First-principles data

When Rh(C2H4)2Cp adsorbed on Rh(211) precovered with 7.9 O per nm² (A = 1.78 nm²) is calculated with rev-vdW-DF2, the shortest adsorbate-surface Rh-Rh bond length is 2.80 Å, the shortest C–Rh bond length between adsorbate and surface is 2.11 Å, the max. Rh-C bond length (adsorbate) is 2.19 Å and the longest C-C bond length in the adsorbate is 1.49 Å.

We ran r2SCAN on HSE06 geometries on a Mo dopant on a Zr site in baddeleyite (zirconia) (charge 0, spin 1, about C1 symmetry, nucleus: Zr with 7 O at 2.06 to 2.26 Å, 3.45 Å from the atom with the most spin) (remark: hardly checked against measurements for such a metal; the isotropic part lacks core polarization; in a test radical the isotropic part was over 25% off the all-electron value) and found that its ⁹¹Zr dipolar hyperfine term T (A∥ = a_iso + 2T) is -0.36 MHz.

When the Ca–Hf complex (Ca_Al–Hf_Al) in wurtzite aluminum nitride (space group P6_3mc) (most favourable atomic arrangement for each defect charge) is calculated with DD-r2SCAN (remark: not checked against measurements), the V_rel (q = 0) is 19.9 Å^3, the formation energy sensitivity to equibiaxial tensile strain in the (001) plane for the defect with charge 0, ∂E_form/∂ε is -525 meV/% and the strain coefficient of the formation energy for uniaxial stress along [100], tension positive, charge state q = 0 is -187 meV/%.

When an O atom (bonded to C and Hf; accepting an H bond from O; one of 4 alike) of intact adsorbed Hf(OiPr)4 on amorphous SiO2 with 4.1 OH per nm² (coverage 0.34 per nm²) is calculated with r2SCAN ΔSCF on r2SCAN+rVV10 geometries (remark: its lab check passed, but had no case like this; one small patch, and a learned potential made the glass; the surface is metastable, as it has a lower form; at best metastable, as a reacted form is lower), the binding energy E_b of the oxygen 1s level with respect to the vacuum level of the surface without adsorbates (calibrated to one measured line) is 536.34 eV, the E_B(O 1s) − E_B(substrate O 1s) is -1.87 eV, the initial-state contribution to the substrate-referenced oxygen 1s binding-energy shift is -1.26 eV and the core-hole screening contribution to the O 1s BE shift relative to the substrate signal is -0.61 eV.

We ran PBEsol ΔSCF on HSE06 geometries on an O atom (bonded to 2 Si at 1.60 to 1.67 Å with an angle of 140°; 3.3 Å from the defect's centre; 0.4 Å into the amorphous SiO2 from the interface) at a Si dangling bond (backed by three Si, a centre of the Pb family) (charge -1; 0.6 Å into the Si0.75Ge0.25 from the interface) in a stack of SiO2/strained-Si0.75Ge0.25(110) (in-plane lattice constant of Si) (remark: atoms' shifts narrowly missed their lab check; one small model of the interface) and found that its oxygen 1s binding energy minus its average over the interior of the amorphous SiO2 lacking the defect is -1.45 eV, its oxygen 1s chemical shift excluding final-state screening, referred to the average photoemission line inside the amorphous SiO2 film without the defect is -0.42 eV and its ΔBE(O 1s), final-state component, w.r.t. avg. BE inside defect-free a-SiO2 is -1.03 eV.

When the Na–H complex (Na_Mg–H_i) in B1 magnesium oxide (charge 0, Cs symmetry, atom: the defect's Na, with 1 H and 6 O as neighbours) is calculated with DFT-r2SCAN, the Einstein wavenumber ν̃_E in the stiffest direction with the remaining atoms held fixed is 409 cm^-1, the single-atom vibrational frequency along the axis of intermediate stiffness with all other atoms frozen is 335 cm^-1 and the ν̃_E (softest axis, all other atoms fixed) is 331 cm^-1.

When the gas-phase dissociative electron attachment e⁻ + VCl3(NHtBu) → VCl2(NHtBu) + Cl⁻ is calculated with r2SCAN-D4//ωB97X-D3(BJ) (remark: not checked against measurements), the thermochemical threshold E_th(0 K) is 0.18 eV.

We ran harmonic transition-state theory on r2SCAN+rVV10//rev-vdW-DF2 on the dissociation of adsorbed PH2 into adsorbed PH and H on Cu(111) (remark: the same calculation in rev-vdW-DF2 missed its lab check on barriers) and found that its lg(k_fwd/s⁻¹) at 200 °C is 8.2, its lg(k_fwd/s⁻¹) at 300 °C is 9.0, its lg(k_fwd/s⁻¹) at 400 °C is 9.6 and its lg(k_rev/s⁻¹) at 300 °C, site-normalised, unit coverages is 7.0.

When a C atom (bonded to 3 H and N; one of 8 alike) of intact adsorbed Hf(NMe2)4 on (-111)-oriented monoclinic HfO2 after surface hydroxylation (2.3 × 10¹⁴ terminal and 2.3 × 10¹⁴ bridging OH groups/cm²) (adsorption density 0.76 nm⁻²) is calculated with r2SCAN ΔSCF on r2SCAN+rVV10 geometries (remark: not checked against measurements; at best metastable, as a reacted form is lower), the carbon 1s core-electron binding-energy shift relative to C bonded to 3 H and N in gaseous Hf(NMe2)4, averaged over 8 such atoms is -0.70 eV, the initial-state contribution to the C 1s core-level binding-energy shift relative to C bonded to 3 H and N in gaseous Hf(NMe2)4, averaged over 8 such atoms is 0.34 eV and the C 1s core-level shift, final-state (screening) term, referenced to the average over 8 C bound to 3 H and N in gaseous TDMAH is -1.04 eV.

When the gas-phase formation of Hf(CH3)2F2 and Al(CH3)2F from Hf(CH3)F3 and Al(CH3)3 via ligand exchange is calculated with ωB97X-D3(BJ), the r_Hf–C (new bond in product 1) is 2.21 Å, the Mayer bond order (MBO) of the newly formed Hf–C bond in the first product is 1.02, the Hirshfeld partial charge on the Hf atom of the first product is 0.90 e, the Al-F bond length in the second product (bond formed by the reaction) is 1.67 Å, the MBO(Al–F) for the new bond in the second product is 1.06 and the Hirshfeld charge on Al in the second product is 0.65 e.

We ran optB88-vdW//rev-vdW-DF2 on cleavage of Si3H8* into SiH3SiH2SiH2* and H* on NiSi(111) with Ni/Si termination and 1.9 preadsorbed EtCp per nm² (A = 1.54 nm²) (remark: the same calculation in rev-vdW-DF2 missed its lab check on clean surfaces' barriers; a lower path, on which other bonds change too, may exist) and found that its reaction barrier measured from the adsorbed reactant is 0.74 eV, its transition-state energy relative to the separately adsorbed products is 2.11 eV and its transition-state energy relative to the gas-phase reactant is 0.11 eV.

When a N dopant on a S site in zinc blende ZnS (space group F-43m) (spin magnetic moments of 0 and 1 μB in charge states +1 and 0, respectively) is calculated with DFT-HSE06 (remark: it has rearranged away from the named sites; the carrier changes its orbital on the way; one vibration describes it poorly; such barriers missed their lab check, and real ones can be far lower), the classical barrier to hole trapping by the defect in charge state 0, from configuration-coordinate curves is 1.04 eV.

We ran LAK on r2SCAN geometries on an O atom (bonded to 3 In and 1 Zn; 3.99 Å from the defect) at interstitial H (charge -1; as a hydroxyl; nearest metals In at 2.4 Å, Ga at 2.5 Å, In at 2.5 Å, In at 2.6 Å and Zn at 2.7 Å) in amorphous InGaZnO_x (In/Ga/Zn molar ratio 4/1/1) (remark: such values missed their lab check; a learned potential made the glass; it may ionize in a larger cell; metals trap two of the electrons, and in HSE06 such forms are almost never as stable as charge +1; includes a lasting rearrangement of the glass) and found that its C_Q (e²qQ/h) of ¹⁷O is 1.36 MHz.

We ran r2SCAN+rVV10 on a bilayer of GaSe-type GaInS2 (S-In-Ga-S from the bottom) on PtSe2 sliding from AbC AccA to AbC BaaB stacking (stacking sequence read from the bottom up, capital letters denote anions, lattice-matched by strain) (remark: not checked against measurements; the shear stress is rough) and found that its peak interlayer shear stress (out of AbC BaaB stacking) is 333 MPa.

When an O atom (bonded to 2 Si at 1.64 to 1.65 Å with an angle of 134°; 2.5 Å from the defect's centre; 2.1 Å into the amorphous SiO2 from the interface) at an O vacancy (charge 0; 0.7 Å into the amorphous SiO2 from the interface) in a stack of SiO2/strained-Si0.5Ge0.5(001) (in-plane lattice constant of Si) is calculated with r2SCAN ΔSCF on HSE06 geometries (remark: atoms' shifts narrowly missed their lab check; one small model of the interface; the alloy is an ordered stand-in), the O 1s core-level shift relative to the same atom in the defect-free structure is -0.41 eV.

When an O atom (bonded to 2 In and 1 Ga; 3.28 Å from the defect) at an O vacancy (charge +2; the missing O was bonded to 3 In and 1 Ga; nearest metals In at 2.0 Å, In at 2.1 Å, Ga at 2.3 Å, In at 2.5 Å and Ga at 3.3 Å) in a-In-Ga-O (cation ratio In:Ga = 1:1) is calculated with LAK on r2SCAN geometries (remark: such values missed their lab check; a learned potential made the glass), the C_Q (e²qQ/h) of ¹⁷O is 2.20 MHz.